Simulation summary

wurtzite gallium(III) nitride, complex formed by zinc replacing gallium and lithium replacing gallium, net spin moment: 1 μB for charge -2, 0 μB for charge -3
functional: r²SCAN
remark: the pair isn't bound at some charges
total mass-weighted distortion ΔQ (-2/-3): 1.49 amu^½ Å
max. atomic displacement, -2/-3: 0.14 Å

4H-silicon carbide, complex formed by interstitial hydrogen and a carbon vacancy, at the k site of the C sublattice, magnetization 1 μB (charge state +2) and 0 μB (charge state +1), metastable geometry in charge state +2
functional: HISS
remark: one charge is never the lowest (negative U)
total mass-weighted distortion ΔQ (+2/+1): 2.90 amu^½ Å
max. atomic displacement, +2/+1: 0.80 Å

anatase TiO2 (space group I41/amd), N on O's site, net spin 0 μB at charge +7 and 1 μB at charge +6
functional: r²SCAN
remark: it has rearranged away from the named sites; the same atoms are lower as another defect; one charge is never the lowest (negative U); an unsure charge correction
total mass-weighted distortion ΔQ (+7/+6): 2.50 amu^½ Å
max. atomic displacement, +7/+6: 0.23 Å

rutile germania, copper replacing germanium, net spin moment: 2 μB for charge -1, 1 μB for charge -2
functional: HISS
total mass-weighted distortion ΔQ (-1/-2): 1.14 amu^½ Å
max. atomic displacement, -1/-2: 0.10 Å

alpha-quartz silicon dioxide (space group P3₂21, trigonal), complex formed by interstitial potassium and carbon replacing oxygen, total magnetic moment 1 μB for q = +2 and 2 μB for q = +1, metastable configuration at q = +1
functional: HISS
remark: it has rearranged away from the named sites
total mass-weighted distortion ΔQ (+2/+1): 8.89 amu^½ Å
max. atomic displacement, +2/+1: 0.78 Å

diamond cubic Si (space group Fd-3m), Ga on Si's site next to Sn on Si's site, net spin 1 μB at charge 0 and 0 μB at charge -1
functional: DD-r2SCAN
remark: the pair isn't bound at some charges
total mass-weighted distortion ΔQ (0/-1): 1.23 amu^½ Å
max. atomic displacement, 0/-1: 0.07 Å

α-Al2O3 (space group R-3c), interstitial Ta, net spin 0 μB at charge +3 and 1 μB at charge +2, in a metastable form at charge +2
functional: HISS
remark: one charge is never the lowest (negative U); it has rearranged away from the named sites
total mass-weighted distortion ΔQ (+3/+2): 1.35 amu^½ Å
max. atomic displacement, +3/+2: 0.09 Å

wurtzite aluminum nitride (space group P6₃mc, hexagonal), complex formed by a nitrogen vacancy and silicon replacing aluminum, net spin moment: 0 μB for charge +2, 1 μB for charge +1
functional: HSE06
remark: the pair isn't bound at some charges
total mass-weighted distortion ΔQ (+2/+1): 2.06 amu^½ Å
max. atomic displacement, +2/+1: 0.23 Å

zinc-blende GaAs (space group F-43m), O on As's site, net spin 0 μB at charge +1 and 1 μB at charge 0
functional: HSE06
remark: one charge is never the lowest (negative U)
total mass-weighted distortion ΔQ (+1/0): 4.60 amu^½ Å
max. atomic displacement, +1/0: 0.51 Å

monoclinic zirconium dioxide (space group P2₁/c, monoclinic), bismuth replacing zirconium, net spin moment: 0 μB for charge +1, 1 μB for charge 0
functional: HISS
remark: one charge is never the lowest (negative U)
total mass-weighted distortion ΔQ (+1/0): 1.61 amu^½ Å
max. atomic displacement, +1/0: 0.16 Å

periclase (magnesia), oxygen interstitial, net spin moment: 1 μB for charge +1, 0 μB for charge 0
functional: HSE06
total mass-weighted distortion ΔQ (+1/0): 1.53 amu^½ Å
max. atomic displacement, +1/0: 0.18 Å

monoclinic hafnia (space group P2₁/c, monoclinic), complex formed by an oxygen vacancy and an oxygen vacancy, at O sites with 4 Hf neighbors (average 2.20 Å) and 3 Hf neighbors (average 2.08 Å), spin moment 1 μB in the +1 charge state and 0 μB in the 0 charge state
functional: DD-r2SCAN
total mass-weighted distortion ΔQ (+1/0): 2.97 amu^½ Å
max. atomic displacement, +1/0: 0.15 Å

rutile stannic oxide, nitrogen replacing oxygen, net spin moment: 1 μB for charge 0, 0 μB for charge -1
functional: r²SCAN
total mass-weighted distortion ΔQ (0/-1): 2.34 amu^½ Å
max. atomic displacement, 0/-1: 0.12 Å

Cu_i point defect near the SiO₂-on-Si₃N₄ interface, 0.5 Å into the amorphous SiO2 from interface 2, bonded to 2 N + 2 O at charge +2, bonded to 1 N + 1 O + 2 Si at charge -1
functional: HSE06
remark: one site in one model; not converged with the cell's size; its depth differs with its charge; this method missed its lab check; includes rebonding
mass-weighted distortion ΔQ (+1/-1): 40.3 amu^½ Å

cubic boron arsenide (space group F4̄3m, cubic), iron replacing boron, net spin moment: 5 μB for charge 0, 4 μB for charge -1
functional: HISS
remark: the spin is unsure
total mass-weighted distortion ΔQ (0/-1): 0.44 amu^½ Å
max. atomic displacement, 0/-1: 0.02 Å

zinc-blende ZnSe, iron replacing zinc, net spin moment: 5 μB for charge +1, 4 μB for charge 0
functional: r²SCAN
total mass-weighted distortion ΔQ (+1/0): 1.57 amu^½ Å
max. atomic displacement, +1/0: 0.05 Å